Simulation summary

Task: estimate the r2SCAN+rVV10 result for Ruddlesden-Popper Ca2TiO4 (stress-free) (remark: not checked against measurements).
Answer: energy relative to 1 perovskite CaTiO3 + 1 rock-salt CaO 165.8 meV per formula unit

Q: What does ωB97M-V//ωB97X-D3(BJ) give for the gas-phase dissociation WOCl4(C2H4)⁺ (rearranged) → WOCl3(C2H4)⁺ + Cl (remark: not checked against measurements)?
A: The dissociation energy at 0 K is 1.19 eV.